| Compound | Space group | Case | Theory | Remark | Surface energy [J/m²] | experimental value |
|---|---|---|---|---|---|---|
| GdPtSi | I41md | (100) surface, 8.2 Å film | DFT (PBEsol) | - | 1.56 | - |
| NiVLaP₂(100) surface | No. 119 | d_slab = 7.6 Å | vdW-DF | doubtful: it includes the strain energy of another functional's geometry | 1.25 | - |
| ZnCo₄(100) surface | No. 87 | d_slab = 8.3 Å | MACE-MPA-0 (machine-learned potential) | - | 2.05 | - |
| Sn₃Pd₂(0001) surface | No. 194 | d_slab = 6.5 Å | DFT (PBEsol) | - | 0.87 | - |
| NbW | Amm2 | (110) surface, 7.8 Å film | PET-OMAD-S (machine-learned potential) | - | 3.06 | - |
| ZnTi₃N(101̄0) surface | No. 194 | d_slab = 19.6 Å | hybrid DFT (HSE06) | doubtful: it includes the strain energy of another functional's geometry | 2.16 | - |
| Ra₂GeO₄(001) surface | No. 139 | d_slab = 13.3 Å | HISS | doubtful: it includes the strain energy of another functional's geometry | 0.22 | - |
| MgCa₂O₃(001) surface | No. 71 | d_slab = 9.8 Å | DFT (PBEsol) | - | 1.49 | - |
| Cr₂CoSe₄(110) surface | No. 12 | d_slab = 10.2 Å | r²SCAN+rVV10 | doubtful: it includes the strain energy of another functional's geometry | 0.96 | - |
| Ag3CuAl3 | I4mm | (110) surface, 10.5 Å film | r²SCAN+rVV10 | - | 1.20 | - |
| WNb₈(110) surface | No. 139 | d_slab = 20.8 Å | r²SCAN+SOC | doubtful: it includes the strain energy of another functional's geometry | 2.24 | - |
| CuFe₂Zr₃(110) surface | No. 123 | d_slab = 8.8 Å | SCAN+rVV10 | doubtful: it includes the strain energy of another functional's geometry | 2.10 | - |
| CuNbTe₂(010) surface | No. 11 | d_slab = 3.8 Å | hybrid DFT (HSE06) | doubtful: it includes the strain energy of another functional's geometry | 0.47 | - |
| ZrY₂P₃(100) surface | No. 139 | d_slab = 5.8 Å | DFT (r2SCAN) | - | 1.64 | - |
| Cu3Au-type Ir₃Nb(311) surface | - | d_slab = 5.9 Å | PET-MAD-S 1.6 (machine-learned potential) | - | 3.43 | - |
| InZnAsSe(112̄0) surface | No. 160 | d_slab = 4.2 Å | HISS | doubtful: it includes the strain energy of another functional's geometry | 0.39 | - |
| Ga₃CuSc₂(112̄0) surface | No. 156 | d_slab = 4.2 Å | DFT (r2SCAN) | - | 1.53 | - |
| TiSiNbGe₃(100) surface | No. 5 | d_slab = 4.3 Å | hybrid DFT (HSE06) | doubtful: it includes the strain energy of another functional's geometry | 1.29 | - |
| GaIn₂La₃(101̄0) surface | No. 164 | d_slab = 18.8 Å | r²SCAN+SOC | doubtful: it includes the strain energy of another functional's geometry | 0.90 | - |
| Sc2HfB6 | P6/mmm | (10-10) surface, 4.7 Å film | HSE12 | doubtful: it includes the strain energy of another functional's geometry | 3.27 | - |
| Ag₄YLa₅(101) surface | No. 123 | d_slab = 11.0 Å | optB88-vdW | doubtful: it includes the strain energy of another functional's geometry | 1.08 | - |
| ZnIr₃(100) surface | No. 44 | d_slab = 6.8 Å | PET-OMat-S (machine-learned potential) | - | 2.40 | - |
| hafnium monoboride(001) surface | No. 63 | d_slab = 11.2 Å | HSEsol | doubtful: it includes the strain energy of another functional's geometry | 3.09 | - |
| theta-alumina(100) surface | - | d_slab = 22.9 Å | DFT (PBEsol) | - | 0.76 | Al2O3 (phase not stated): mean surface energy = 0.905 J/m² (face) |